DFT results

formula & system & theory & remark & result \\
\hline
bare Al(111) surface & reaction Si2H6 → SiH3* + SiH3* (dissociative adsorption), 1.10 nm² supercell & r2SCAN+rVV10 & - & d(Si–Si) at the TS (bond cleaved) 2.56 Å; lower bound on the TS imaginary frequency 425 cm⁻¹ \\
clean Si(001)-2×1 & reaction SiHCl3(g) → SiCl3* + H* (dissociative adsorption) at facing atoms of two dimer rows (bare Si and bare Si), 2.36 nm² cell & r2SCAN+rVV10 & a bare dimer is flat rather than buckled in some state & d$_{TS}$(Si-Si) for the new bond 2.64 Å; TS bond length of the new H-Si bond 2.47 Å; TS bond length of the scissile Si-H bond 1.54 Å; TS imaginary frequency (lower bound) 222 cm⁻¹ \\